We ran HSE06 on r2SCAN geometries on Ge-substituted InP (F-43m, P-site dopant fraction 6.25%, dopant concentration 1.2×10²¹ cm⁻³) (without spin-orbit coupling, r2SCAN+rVV10 cell size and shape kept as before doping, periodically spaced neutral dopants) (remark: not checked against measurements) and found that its penetration of the Fermi level into the valence band of the impurity-free host with as many holes in a uniform negative background is 0.289 eV.

When F-43m InP containing 7.3×10²⁰ cm⁻³ of Cd_In defects (3.7% of In sites) (without spin-orbit coupling, r2SCAN+rVV10 cell size and shape kept as before doping, periodically spaced neutral dopants) is calculated with DFT-r2SCAN (remark: not checked against measurements), the E_F depth below E_V (undoped host in the RBA, same hole density p) is 0.196 eV and the rigid-band density of states at the Fermi level of the undoped host at the same hole concentration is 5.7e+21 per eV per cm³.

We ran HSE06 on r2SCAN geometries on InP (F-43m) with Cd on 6.25% of the In sites (1.2×10²¹ cm⁻³) (periodic array of neutral dopants, at the undoped r2SCAN+rVV10 lattice, no spin-orbit coupling) (remark: not checked against measurements) and found that its penetration of the Fermi level into the valence band of the impurity-free host with as many holes in a uniform negative background is 0.289 eV.

We ran DFT-r2SCAN on Tl-substituted Si (Fd-3m, dopant site fraction 3.12%, dopant density 1.5×10²¹ cm⁻³) (periodic dopants in the neutral charge state, lattice vectors of the r2SCAN-relaxed undoped host, spin-orbit effects omitted) (remark: not checked against measurements) and found that its penetration of the Fermi level into the valence band of the impurity-free host with as many holes in a uniform negative background is 0.394 eV.

When F-43m SiGe containing 7.3×10²⁰ cm⁻³ of Ga_Si defects (3.12% of Si sites) (ordered alloy, neutral dopants in a periodic supercell, undoped r2SCAN lattice parameters, without SOC) is calculated with HSE06 on r2SCAN geometries (remark: not checked against measurements), the E_F depth below E_V (undoped host in the RBA, same hole density p) is 0.291 eV and the rigid-band density of states at the Fermi level of the undoped host at the same hole concentration is 4e+21 per eV per cm³.

We ran DFT-r2SCAN on F-43m SiGe containing 7.3×10²⁰ cm⁻³ of Al_Ge defects (3.12% of Ge sites) (ordered alloy, neutral dopants in a periodic supercell, undoped r2SCAN lattice parameters, without SOC) (remark: not checked against measurements) and found that its valence band maximum relative to the Fermi level is 0.283 eV and its E_C − E_F is 1.009 eV.

When F-43m InP containing 3.1×10²⁰ cm⁻³ of C_P defects (1.56% of P sites) (without spin-orbit coupling, r2SCAN+rVV10 cell size and shape kept as before doping, periodically spaced neutral dopants) is calculated with TASK on r2SCAN geometries (remark: not checked against measurements), the E_F depth below E_V (undoped host in the RBA, same hole density p) is 0.116 eV and the rigid-band density of states at the Fermi level of the undoped host at the same hole concentration is 4e+21 per eV per cm³.

We ran DFT-r2SCAN on F-43m SiGe containing 3.7×10²⁰ cm⁻³ of Ga_Si defects (1.56% of Si sites) (ordered alloy, neutral dopants in a periodic supercell, undoped r2SCAN lattice parameters, without SOC) (remark: not checked against measurements) and found that its valence band maximum relative to the Fermi level is 0.187 eV and its E_C − E_F is 0.920 eV.